First-principles data

LDA on r²SCAN+rVV10 geometries gives a free-standing (111) film of 5 cation layers cut from cubic (Fm-3m) HfO2 (with 1 HF taken up on each face per 44 Å² cell) (remark: not checked against measurements; the film left that phase as it relaxed, and what it became depends on the search) an excess energy per surface area (mean of both faces, relative to the crystal and free HF at 0 K) of 0.306 J/m² and an energy relative to the bulk monoclinic (P21/c) phase and free HF at 0 K of 250.0 meV per cation.